Calculated properties

When a Ga atom (bonded to 5 O; to 4 O without the defect; 2.52 Å from the defect) at an O vacancy (charge +2; the missing O was bonded to 2 Ga and 1 Zn; nearest metals Zn at 2.3 Å, Ga at 2.5 Å, Ga at 2.7 Å, In at 3.3 Å and Ga at 3.8 Å) in InGaZnO4 in a low-density amorphous state at 5.24 g/cm³ is calculated with r²SCAN (remark: not checked against measurements; a learned potential made the glass; includes a lasting rearrangement of the glass; without the cell's charged background, about 0.2 eV higher per unit of positive charge; with the core hole its sign may differ), the initial-state Ga 1s core-level shift (CLS) from the mean Ga binding energy in the defect-free film is -0.12 eV and the Ga 1s binding energy shift without final-state effects, relative to the same atom in the absence of the defect is -0.43 eV.